Calculated properties

With HISS, we obtain for the (001) surface of SnZnO2 (space group P-1) (4.4 Å film) a calculated minimum direct band gap of 3.877 eV.
Calculations on the (100) facet of MgZn2S3 (space group I-4m2) (t_film = 5.8 Å) with r²SCAN+D4 yield a calculated minimum direct band gap of 3.055 eV.
With DFT-HSE06, we obtain for the (11-20) facet of Cd3ZnSTe3 (space group R3m) (t_film = 6.6 Å) a calculated minimum direct band gap of 2.341 eV.
With HSE06+D3(BJ), we obtain for InAlSe3 (space group R3m) a calculated minimum direct band gap of 1.614 eV and a directionally averaged hole effective mass (harmonic mean) of 0.749 m0.
Calculations on TiSn2Pt2Se10 (space group C2/m) with HISS yield a calculated minimum direct band gap of 1.020 eV.
With HISS, we obtain for HgZn4SeTe4 (space group R3m) a calculated minimum direct band gap of 1.113 eV.
Calculations on a slab cut parallel to the (10-11) plane of Rb2HfCl6 (~12 Å thick ({111} of the parent cubic lattice), outermost Rb replaced by K) with DFT-HSE06 (remark: doubtful: the cells may differ in a second way, such as a distortion that only some of them made, so their differences needn't come from the stated change) yield a calculated minimum direct band gap of 5.710 eV.
With TASK, we obtain for LaCuS2 (space group P3m1) a calculated minimum direct band gap of 2.657 eV.
Calculations on Pb5S3Te2 (space group R-3m) with HISS yield a calculated minimum direct band gap of 0.951 eV and a directionally averaged hole effective mass (harmonic mean) of 0.179 m0.
With GW (G₀W₀@r²SCAN), we obtain for Cs2GeBr6 (space group Fm-3m) a calculated minimum direct band gap of 3.438 eV.
Calculations on the (010) facet of Cs2In2As2O (space group C2/m) (t_film = 8.7 Å) with DFT-HSE06 yield a calculated minimum direct band gap of 1.531 eV.
With HISS+SOC, we obtain for the (100) facet of tetragonal double perovskite Cs2AgAuCl6 (t_film = 7.2 Å) a calculated minimum direct band gap of 3.149 eV.
With HISS, we obtain for LaYS3 (space group P2_1/m) a calculated minimum direct band gap of 2.100 eV.
Calculations on NaO4I (space group C2/c) with DFT-HSE06 yield a calculated minimum direct band gap of 3.890 eV.
Calculations on the (010) facet of MgBe2S3 (space group Cc) (t_film = 16.4 Å) with GW (G₀W₀@PBEsol) yield a calculated minimum direct band gap of 4.762 eV.
With DFT-r2SCAN, we obtain for Sc3AlN4 (space group Pmmn) a calculated minimum direct band gap of 0.708 eV.